Computed values

TaBF8 [No. 2]
functional: r²SCAN+rVV10
calculated minimum direct band gap: 6.11 eV

magnesium cobalt sulfide MgCoS2 [No. 122]
functional: r2SCAN
calculated minimum direct band gap: 1.62 eV

PdPtS2 [R-3]
functional: HSE06
calculated minimum direct band gap: 1.45 eV
density: 6.71 g/cc
ΔE vs. competing phases: 47 meV/atom

YZnGaO4 [P4122]
functional: r2SCAN
calculated minimum direct band gap: 3.41 eV